Computed values

With HSE, we obtain for an oxygen vacancy in a stack of a-Al2O3 between two TiN(001) electrodes (in a-Al2O3, 3.5 Å from the outermost atomic plane of the electrode at interface 2, coordinated by 3 Al, 8.6×10¹³ cm⁻²) (remark: one site in one model; unstable Bader basins) a number of Bader electrons that the electrode gains from the defect of 0.00. With LAK, we obtain for O vacancy (V_O) in an MIM stack of amorphous Ta2O5 with TiN(001) electrodes, 5.2 more O atoms/nm² (in a-Ta2O5, 4.4 Å from the outermost atomic plane of the electrode at interface 1, coordinated by 2 Ta, 8.6×10¹³ cm⁻²) (remark: one site in one model; includes another atom's leaving its site) a number of Bader electrons that the electrode gains from the defect of 0.84. With LAK, we obtain for interstitial F in a stack of orthorhombic Hf0.5Zr0.5O2 between W(001) electrodes with 6.0 more O per nm² (at interface 1, 2.5 Å away from the last atomic plane of the electrode, 7.5×10¹³ cm⁻²) (remark: one site in one model; the defect moves or rebonds away from this site) a number of Bader electrons that the electrode gains from the defect of -0.57 and a Bader charge of the F atom of -0.81 e. Calculations on H_O in the Mo(110)/a-Al2O3/Mo(110) stack with 6.2 excess O per nm² (site coordinated to 1 Al and 3 Mo, 1.0 Å from the electrode's surface plane at interface 1, 8.9×10¹³ cm⁻²) with r²SCAN (remark: one site in one model) yield a number of Bader electrons that the electrode gains from the defect of 0.63, a length of the H atom's shortest bond, to Mo of 1.89 Å and a Bader charge of the H atom of -0.49 e. With LAK, we obtain for an extra F atom at an interstitial site in an amorphous HfO2 stack between TiN(001) electrodes, O-enriched by 5.2 per nm² (at interface 1, 2.5 Å away from the last atomic plane of the electrode, 8.6×10¹³ cm⁻²) (remark: one site in one model) a number of Bader electrons that the electrode gains from the defect of -0.55 and a Bader charge of the F atom of -0.81 e. With r²SCAN, we obtain for Al occupying one Hf site in a stack of orthorhombic-phase Hf0.5Zr0.5O2 between (111)-oriented TiN electrodes (in orthorhombic Hf0.5Zr0.5O2, 7.7 Å from the outermost electrode plane at interface 2, site coordinated by 7 O, areal density 6.3×10¹³ cm⁻²) (remark: one site in one model) a number of Bader electrons that the electrode gains from the defect of 0.00, a Bader charge of the Al atom of 2.59 e and a length of the Al atom's shortest bond, to O of 1.85 Å. With LAK, we obtain for an O vacancy in an W(110)–m-HfO2(010)–W(110) sandwich containing 5.6 surplus O atoms per nm² (site coordinated to 2 Hf and 2 W, 1.8 Å from the electrode's surface plane at interface 1, 9.4×10¹³ cm⁻²) (remark: one site in one model) a number of Bader electrons that the electrode gains from the defect of 1.21. Calculations on V_O in an Mo(110)/a-SiO2/Mo(110) stack with 1.8 extra O atoms per nm² (site coordinated to 2 Mo and 1 Si, 1.7 Å from the electrode's surface plane at interface 1, 8.9×10¹³ cm⁻²) with GGA-PBEsol (remark: one site in one model; only metastable here) yield a number of Bader electrons that the electrode gains from the defect of 0.36. With LAK, we obtain for interstitial H in a stack of monoclinic ZrO2(010) between TiN(001) electrodes (9.2 Å from the electrode's outer plane at interface 2, in the monoclinic ZrO2, 9.2×10¹³ per cm²) (remark: one site in one model; the defect moves or rebonds away from this site) a number of Bader electrons that the electrode gains from the defect of -0.41 and a Bader charge of the H atom of -0.65 e. Calculations on N-for-O substitution in the TaN(001)/a-Al2O3/TaN(001) stack (excess O: 4.8 nm⁻²) (site coordinated to 2 Al and 1 Ta, 2.1 Å from the electrode's surface plane at interface 1, 8.0×10¹³ cm⁻²) with LAK (remark: one site in one model) yield a number of Bader electrons that the electrode gains from the defect of -0.22 and a Bader charge of the N atom of -1.73 e. Calculations on Cl on O's site in a stack of amorphous HfO2 between TaN(001) electrodes with 4.8 more O per nm² (2.0 Å from the electrode's outer plane at interface 1, at a site bonded to 2 Hf + 1 Ta, 8.0×10¹³ per cm²) with LAK (remark: one site in one model) yield a number of Bader electrons that the electrode gains from the defect of 0.42 and a Bader charge of the Cl atom of -0.75 e. With LAK, we obtain for O interstitial in a Ti3AlC(001)/amorphous HfO2/Ti3AlC(001) stack (at interface 2, 1.8 Å away from the last atomic plane of the electrode, 7.2×10¹³ cm⁻²) (remark: one site in one model) a number of Bader electrons that the electrode gains from the defect of -0.95 and a Bader charge of the O atom of -1.54 e. With r²SCAN, we obtain for N on O's site in a stack of amorphous HfO2 and amorphous SiO2 between TiN(001) electrodes with 1.7 more O per nm² (2.0 Å from the electrode's outer plane at interface 1 (with the amorphous HfO2), at a site bonded to 2 Hf + 1 Ti, 8.6×10¹³ per cm²) (remark: one site in one model) a number of Bader electrons that the electrode gains from the defect of -0.34, a length of the N atom's shortest bond, to Ti of 1.89 Å and a Bader charge of the N atom of -1.58 e. With r²SCAN, we obtain for an O vacancy in a stack of monoclinic HfO2(010) between Mo(110) electrodes with 5.6 more O per nm² (4.4 Å from the electrode's outer plane at interface 1, in the monoclinic HfO2, at a site bonded to 4 Hf, 9.4×10¹³ per cm²) (remark: one site in one model) a number of Bader electrons that the electrode gains from the defect of 0.01 and a shortest distance across the vacancy, Hf-Hf of 3.35 Å. Calculations on O_i in an m-HfO2(001) stack with TaC(001) electrodes on both sides (at interface 1, 2.6 Å away from the last atomic plane of the electrode, 7.5×10¹³ cm⁻²) with HSE (remark: one site in one model; the defect moves or rebonds away from this site) yield a number of Bader electrons that the electrode gains from the defect of -0.94 and a Bader charge of the O atom of -1.28 e.